Calculated properties

With HSEsol, we obtain for C substituting for N (site 2 of 2) in ScTi5N6 in C2/m (1 in 24) a density of states N(E) averaged over approximately EF ± 0.4 eV of 0.292 states/eV per atom.
With r2SCAN+rVV10, we obtain for a neutral vacancy on the nickel sublattice (V_Ni) (site 5 of 5) in PtPd2Ni5 in #25 (32-atom cell, from the pure elements) (remark: doubtful: it includes the strain energy of another functional's geometry) a formation energy E_f of 1.32 eV.
With DFT-HSE06, we obtain for In4Sn5 (010) in #12 (9.6 Å film) a theoretical VBM–CBM gap of 0.00 eV.
Calculations on Sc2Ag2SnS6 (010) in #12 (5.6 Å film) with DFT-HSE06 yield an E_vac − E_CBM of 3.63 eV.